Computed values

Nb at the Mo(110)/N-terminated wurtzite AlN(000-1) coincidence interface, one solute atom per 0.84 nm², matched at 6:5 surface cells, rotated by 19.5°, AlN strained by 1.4% and -0.6% by DFT-r2SCAN (remark: not checked against measurements; an idealized interface, with no sites tried inside the AlN) -> energy change on moving the solute from a substitutional site in bulk Mo to the most stable segregation site -0.45 eV